DFT results

[HSEsol] La₂Pt₅Si₂ (space group P4/mmm), on the lattice of Y2Pt5Si2 (remark: doubtful): density of states within about 0.2 eV of the Fermi level = 0.332 states/eV per atom
[HSE06] Ce₂Ir₃PdSi₄ (space group P-4m2): density of states within about 0.2 eV of the Fermi level = 0.441 states/eV per atom, spin polarisation near the Fermi level = 0.46 %, largest spin moment on one atom = 0.942 μB
[LDA] BSe (space group P6₃/mmc): density of states within about 0.2 eV of the Fermi level = 0.198 states/eV per atom, mean Fermi velocity = 10.78 10⁵ m/s, energy relative to the R-3m structure = 1130 meV/atom
[rev-vdW-DF2] Hf₂N (space group P4₂/mnm): density of states within about 0.2 eV of the Fermi level = 0.419 states/eV per atom
[PBEsol] CaCuSb (space group P6₃/mmc): density of states within about 0.2 eV of the Fermi level = 0.164 states/eV per atom
[PBEsol] TaMo₈ (space group I4/mmm), +1.5% biaxial strain in the (100) plane, other dimensions held: density of states within about 0.2 eV of the Fermi level = 0.571 states/eV per atom, energy relative to the unstrained cell = 12.94 meV/atom, mean in-plane stress, positive in tension = 8.924 GPa
[r2SCAN] Ta4SnC2Se (space group P-6m2): density of states within about 0.2 eV of the Fermi level = 0.363 states/eV per atom
[r2SCAN] K₂In₂O₂TeS (space group Pmm2): density of states within about 0.2 eV of the Fermi level = 0.169 states/eV per atom
[AM05] Mg₅Zr₄ (space group I4/mmm): density of states within about 0.2 eV of the Fermi level = 0.716 states/eV per atom
[PBEsol] WFe2Ni5 (space group I4/mmm): density of states within about 0.2 eV of the Fermi level = 0.918 states/eV per atom, spin polarisation near the Fermi level = -67.43 %, shear modulus (Hill average) = 107.9 GPa, Young's modulus (Hill average) = 281.3 GPa, elastic constant C11 = 405.0 GPa, elastic constant C12 = 117.5 GPa
[optB88-vdW] RePd₅ (space group Cmmm), +2.4% biaxial strain in the (001) plane: density of states within about 0.2 eV of the Fermi level = 0.950 states/eV per atom
[revTPSS] Co₇Al (space group Fm-3m): density of states within about 0.2 eV of the Fermi level = 1.042 states/eV per atom, spin polarisation near the Fermi level = -61.34 %, largest spin moment on one atom = 1.690 μB